Computed values

PET-MAD-S 1.6 (machine-learned potential) predicts that BaPbAl4S8 (P422) has a bulk modulus B of 38 GPa. SOGGA11 gives Nb3Sr4SbO14 (Cm) (remark: doubtful: it includes the strain energy of another functional's geometry) a mixing enthalpy with respect to Cmc21 Sr2Nb2O7 and Cmc21 Sr2Sb2O7 of -9.354 meV/atom. vdW-DF2 predicts that the (110) facet of Sc4TiSb5 (scandium titanium antimonide) (I4/mmm) (11.5 Å thin film) has an electronic DOS in a window of about ±0.2 eV centered on the Fermi energy of 0.449 states/eV per atom. PBEsol gives the (001) facet of MoSn2O6 (molybdenum tin oxide) (P4_2/mnm) (14.6 Å thin film) a vacuum work function of 4.16 eV. LDA predicts that the point defect Cd_{Zn} in RbZnInAs2 (rubidium zinc indium arsenide) (C2/m) (1 in every 6 substituted) has a calculated max. energy gap near EF of 0.240 eV and a calculated E_gap (HOMO-LUMO) of 0.240 eV. LDA gives the point defect V_{Pd} (q = 0) (next to 4 La and 8 Pd) in La-Pd-In compound LaPd6In (P4/mmm) (32-atom cell, μi = μi(pure element)) (remark: doubtful: it includes the strain energy of another functional's geometry) an E_form of 1.42 eV. GAM gives the point defect V_{Se} (q = 0) (next to 1 Cu and 3 In) in CuBiIn4Se8 (copper bismuth indium selenide) (R3m) (supercell size: 28 atoms) a calculated max. energy gap near EF of 0.368 eV and a calculated E_gap (HOMO-LUMO) of 0.368 eV. HSE06 predicts that the point defect P_{Te} (5-fold site) in Na2PtTe2 (sodium platinum telluride) (Cmc2_1) (1 in every 12 substituted) (remark: doubtful: it includes the strain energy of another functional's geometry) has a substitution energy of 1.30 eV. MVS gives InTaO4 (I41md) a strong-absorption onset (α = 10 μm⁻¹) of 4.829 eV, a R(589 nm) of 13.24 %, a RI at 589 nm of 2.144, a k (589 nm) of 0.000, a RI at 193 nm of 2.072 and a k (193 nm) of 1.438. HSE06 predicts that Sr2SiF8 (C2/m) has a minimum atomic pair distance r_min of 1.654 Å. HSE06 gives ZrPdNiSn (F-43m) an electronic DOS in a window of about ±0.2 eV centered on the Fermi energy of 0.331 states/eV per atom and a ⟨vF⟩ of 5.726 10⁵ m/s. r²SCAN gives the point defect Co_{i} (q = 0) in NiCoY2B2N2 (P-4m2) (supercell size: 32 atoms) (remark: doubtful) an electronic DOS in a window of about ±0.4 eV centered on the Fermi energy of 0.308 states/eV per atom, a spin polarization near the Fermi level of -0.20 %, a net spin magnetization integrated over the cell of 2.506 μ_B and a max. atomic spin moment ms of 1.298 μ_B. HSE06 predicts that the point defect V_{Se} (q = 0) (site 3 of 3) in Mo3WSe3Te5 (P1) (24-atom cell, μi = μi(pure element)) (remark: doubtful: it includes the strain energy of another functional's geometry) has an E_form of 3.46 eV. PBEsol gives the point defect N_{Se} (next to 3 Mg and 3 Sc) in MgScSe2 (magnesium scandium selenide) (P-3m1) (1 in every 18 substituted) a substitution energy of 0.57 eV. PBEsol predicts that the point defect Mg_{Ti} (next to 6 Pt, 4 Ti and 2 Zn) in Ti-Pt-Zn compound Ti3Pt2Zn (Pmma) (1 in every 12 substituted) has a substitution energy of 0.67 eV. r²SCAN predicts that a neutral Ga-on-Fe antisite (site 4 of 4) in Hf3Fe8Ga (Cm) (36-atom cell, from the pure elements) (remark: doubtful) has an E_form of -0.41 eV. r²SCAN predicts that BaTiS3 (P4mm) has an a-axis lattice constant of 4.803 Å, a unit-cell parameter c of 4.901 Å, a mass per unit volume of 4.133 g/cm^3, a mean nearest-neighbour distance of 2.542 Å and an average distance between Ti and its 6 nearest neighbours of 2.426 Å. HSE06 predicts that the (100) surface of Ag2SnS2Te (Cmc21) (6.1 Å film) has a surface energy per unit area of 0.15 J m⁻². HISS gives the point defect La_{Sc} (8-fold site) in Sc-Ag-Zn-Ga compound Sc4AgZnGa2 (R-3m) (1 in every 16 substituted) an electronic DOS in a window of about ±0.4 eV centered on the Fermi energy of 0.474 states/eV per atom. r2SCAN+D3(BJ)-ATM gives In substituting for Cu (site 1 of 2) in Cu2ZnSnO4 (Pmm2) (1 in 8) a substitution energy of -1.43 eV. When AsS (α-realgar, P21/c) is measured, the band gap is 2.4 eV. LDA gives AsS (P2_12_12_1) a calculated max. energy gap near EF of 1.281 eV and a calculated E_gap (HOMO-LUMO) of 1.281 eV. BEEF-vdW gives the point defect Ga_{Zn} in ordered Hg0.5Zn0.5Se (I-42d) (1 in every 8 substituted) a calculated E_gap (HOMO-LUMO) of 0.000 eV. PBEsol predicts that the (11-20) surface of MgLa2MnO6 (R-3) (8.2 Å film) (remark: doubtful: the result may have an error that comes from the set-up or the analysis) has a max. atomic spin moment ms of 2.432 μ_B. PBEsol gives the (001) facet of RbAuBr4 (rubidium gold bromide) (P2_1/c) (17.5 Å thin film) an ionization energy of 6.64 eV.